First-principles data

Task: estimate the rev-vdW-DF2//r2SCAN+rVV10 result for the reaction [C4H9S]* + Ru(EtCp)2 → EtCp* + [C4H9S]Ru(EtCp) (Ru(EtCp)2 = bis(ethylcyclopentadienyl)ruthenium) at a full inhibitor layer of butanethiol (bound by BuSH → C4H9S* + ½ H2; 5.9 per nm²), less one molecule per cell, on clean Cu(100) surface (1.01 nm² cell) (remark: not checked against measurements; a higher saddle may lie on the way; an inhibitor lifts off the surface, over an unknown barrier; from a constrained structure, not a true saddle; includes a rearrangement of the surface; the reference layer relaxed to a lower form; the top may be a constrained point on the way into the layer).
Answer: transition-state energy referenced to the reactants at infinite separation 2.85 eV

Task: estimate the optB88-vdW//r2SCAN+rVV10 result for the reaction O-H* + MoCl5 → O-MoCl4* + HCl at a full inhibitor layer of 3-hexyne (bound by hexyne + H* → C6H11*; 2.7 per nm²), less one molecule per cell, on W native oxide, modeled as a-WO3 with 4.1 OH/nm² (1.46 nm² cell) (remark: not checked against measurements; from a constrained structure, not a true saddle; one patch of a glass that a learned potential made; the products lie above the transition state).
Answer: transition-state energy referenced to the reactants at infinite separation -0.11 eV and ΔETS, inhibited minus uninhibited surface, each at its best site 0.27 eV

Q: What does transition-state theory on r2SCAN+rVV10 give for the reaction O-H* + Hf(OiPr)4 → O-Hf(OiPr)3* + iPrOH (Hf(OiPr)4 = tetraisopropoxohafnium) at a full inhibitor layer of (dimethylamino)trimethylsilane (bound by SiMe3(NMe2) + H* → SiC3H9* + C2H7N; 2.5 per nm²), less one molecule per cell, on amorphous HfO2 with 6.7 OH/nm² (1.19 nm² cell, gas at 10 Pa) (remark: not checked against measurements; one patch of a glass that a learned potential made; with estimated vibrations)?
A: The log10 of net reaction events per site per second at 150 °C, disregarding competing reactions is 4.1, the log10 of net reaction events per site per second at 250 °C, disregarding competing reactions is 3.9 and the log10 of net reaction events per site per second at 350 °C, disregarding competing reactions is 2.8.

Q: What does RPBE//r2SCAN+rVV10 give for an inhibitor layer of phenylphosphonic acid (bound by PhPO3H2 → PC6H6O3* + ½ H2) on TiN (100), bare (1.78 nm² cell) (remark: r2SCAN+rVV10 missed its lab check on layers' densities and losses; its electronic state is in doubt)?
A: The reaction energy per added molecule from 0 to 0.6 per nm² is -1.42 eV.

Q: What does transition-state theory on optB88-vdW//r2SCAN+rVV10 give for bis(acetylacetonato)dioxomolybdenum adsorbed on a full inhibitor layer of acetylacetone (enol) (bound by Hacac → C5H7O2* + ½ H2; 2.7 per nm²), less one molecule per cell, on clean W(110) surface (1.48 nm² cell) (remark: not checked against measurements; with estimated vibrations)?
A: The activation energy of non-dissociative desorption at 250 °C (Arrhenius) is 4.40 eV, the log10 of the first-order rate constant for molecular desorption in s⁻¹ at 150 °C is -29.6, the log10 of the first-order rate constant for molecular desorption in s⁻¹ at 250 °C is -19.5 and the log10 of the first-order rate constant for molecular desorption in s⁻¹ at 350 °C is -12.8.

Q: What does transition-state theory on r2SCAN+rVV10 give for the reaction [C7H5O2]* + MoCl5 → Cl* + [C7H5O2]MoCl4* at a full inhibitor layer of benzoic acid (bound by PhCOOH + OH* → C7H5O2* + H2O; 4.5 per nm²), less one molecule per cell, on amorphous Al2O3 with 7.2 OH/nm² (1.11 nm² cell, gas at 10 Pa) (remark: not checked against measurements; from a constrained structure, not a true saddle; one patch of a glass that a learned potential made; the slab has a lower form; with estimated vibrations)?
A: The log10 A (s⁻¹), reaction from the adsorbed state, 400 °C is 11.3 and the log k (base 10, k in s⁻¹) for the surface reaction from the adsorbed state at 400 °C is -4.1.

Q: What does transition-state theory on rev-vdW-DF2//r2SCAN+rVV10 give for HfCl4 adsorbed on a full inhibitor layer of (dimethylamino)dimethyl(3,3,3-trifluoropropyl)silane (bound by SiMe2(C2H4CF3)(NMe2) + H* → SiC5H10F3* + C2H7N; 2.1 per nm²) on amorphous SiO2 with 4.1 OH per nm² (1.45 nm² cell, gas at 10 Pa) (remark: not checked against measurements; one patch of a glass that a learned potential made; the slab has a lower form; with estimated vibrations)?
A: The log10 θeq of the intact molecule at 250 °C, neglecting reactions is -9.3.

Task: estimate the transition-state theory on rev-vdW-DF2//r2SCAN+rVV10 result for HfCl4 adsorbed on a full inhibitor layer of 3-hexyne (bound by hexyne → C6H9* + ½ H2; 3.2 per nm²) on bare cubic TaN(100), distorted (1.54 nm² cell, gas at 10 Pa) (remark: not checked against measurements; its electronic state is in doubt; the ideal slab's distortion is peculiar to this cell; with estimated vibrations).
Answer: log10 θeq of the intact molecule at 250 °C, neglecting reactions -9.4

Q: What does r2SCAN+rVV10 give for H2 adsorbed on a-TiO2 (4.1 OH/nm²) bearing O-MoO2(acac)* formed by O-H* + MoO2(acac)2 → O-MoO2(acac)* + Hacac (1.46 nm² cell) (remark: not checked against measurements; one patch of a glass that a learned potential made; the precursor's own reaction is doubtful)?
A: The adsorption energy of the intact molecule, negative when bound is -0.13 eV.

Q: What does rev-vdW-DF2//r2SCAN+rVV10 give for the reaction Ru(acac)3 → C15H20O6Ru* + H* (by C-H scission; Ru(acac)3 = tris(acetylacetonato)ruthenium) at a full inhibitor layer of (dimethylamino)trimethylsilane (bound by SiMe3(NMe2) → SiC5H14N* + ½ H2; 1.9 per nm²) on bare Ru(0001) (1.57 nm² cell) (remark: not checked against measurements; an unconfirmed saddle; the inhibitors move aside, over an unknown barrier)?
A: The transition-state energy referenced to the reactants at infinite separation is 0.28 eV, the ETS − EIS, with the adsorbed state as initial state (IS) is 1.13 eV and the ΔETS, inhibited minus uninhibited surface, each at its best site is 3.17 eV.

Q: What does rev-vdW-DF2//r2SCAN+rVV10 give for the reaction MoO2Cl2 → MoO2Cl* + Cl* at a full inhibitor layer of butanethiol (bound by BuSH → C4H9S* + ½ H2; 5.7 per nm²), less one molecule per cell, on clean Ir(111) surface (1.59 nm² cell) (remark: not checked against measurements; from a constrained structure, not a true saddle; the top may be a constrained point on the way into the layer)?
A: The transition-state energy referenced to the reactants at infinite separation is -0.26 eV and the ΔETS, inhibited minus uninhibited surface, each at its best site is 1.56 eV.

Task: estimate the r2SCAN+rVV10 result for the reaction Mo(CO)2(NO)* + H2 → MoH(CO)2(NO)* + H* (with that H on an atom that held the fragment) on β-Si3N4(0001) with 6.0 OH and 6.0 NH per nm², carrying the product of O-H* + Mo(MeCp)(CO)2(NO) → O-Mo(CO)2(NO)* + MeCpH (1.50 nm² cell) (remark: the precursor's own reaction is doubtful; the slab has a lower form).
Answer: atoms-in-molecules (AIM) charge of the reacting N atom at the transition state -1.84 e and atoms-in-molecules (AIM) charge of the reacting Mo atom at the transition state 1.67 e

Task: estimate the transition-state theory on optB88-vdW//r2SCAN+rVV10 result for bis(ethylcyclopentadienyl)ruthenium adsorbed on a full inhibitor layer of butylphosphonic acid (bound by BuPO3H2 → PC4H10O3* + ½ H2; 5.4 per nm²), less one molecule per cell, on bare Co(0001) (1.47 nm² cell) (remark: not checked against measurements; with estimated vibrations).
Answer: log10 of the first-order rate constant for molecular desorption in s⁻¹ at 150 °C 8.0, log10 of the first-order rate constant for molecular desorption in s⁻¹ at 250 °C 9.9 and log10 of the first-order rate constant for molecular desorption in s⁻¹ at 350 °C 11.3

Q: What does transition-state theory on ωB97M-V//r2SCAN+rVV10 give for the reaction Ru(EtCp)* + H2 → RuH* + EtCpH on hydroxylated monoclinic ZrO2(-111), with 4.5 bridging OH per nm², carrying the product of O-H* + Ru(EtCp)(dmpd) → O-Ru(EtCp)* + Hdmpd (1.33 nm² cell, gas at 10 Pa) (remark: not checked against measurements; a barrierless path may exist; from a constrained structure, not a true saddle; includes a rearrangement of the surface; with estimated vibrations)?
A: The log10 of net reaction events per site per second at 150 °C, disregarding competing reactions is -26.9, the log10 of net reaction events per site per second at 250 °C, disregarding competing reactions is -20.3, the log10 of net reaction events per site per second at 350 °C, disregarding competing reactions is -15.8 and the log10 of net reaction events per site per second at 450 °C, disregarding competing reactions is -12.6.

Q: What does optB88-vdW//r2SCAN+rVV10 give for the reaction MoO2Cl2 → MoO2Cl* + Cl* at a full inhibitor layer of benzenethiol (bound by PhSH → C6H5S* + ½ H2; 2.0 per nm²), less one molecule per cell, on bare Mo(110) (1.54 nm² cell) (remark: not checked against measurements)?
A: The adsorbed-product state energy with respect to the isolated reactants is -5.17 eV.

Task: estimate the transition-state theory on r2SCAN+rVV10 result for Mo(CO)6 adsorbed on bare CoSi2(111), ending in a Si-Co-Si trilayer (1.10 nm² cell) (remark: not checked against measurements; a lower, reacted state exists; includes a rearrangement of the surface; the adsorbed molecule has a nearly broken bond).
Answer: activation energy of non-dissociative desorption at 250 °C (Arrhenius) 0.95 eV, log10 of the desorption prefactor of the molecularly adsorbed species in s⁻¹ at 250 °C 20.6, log10 of the first-order rate constant for molecular desorption in s⁻¹ at 150 °C 9.2, log10 of the first-order rate constant for molecular desorption in s⁻¹ at 250 °C 11.4 and log10 of the first-order rate constant for molecular desorption in s⁻¹ at 350 °C 12.9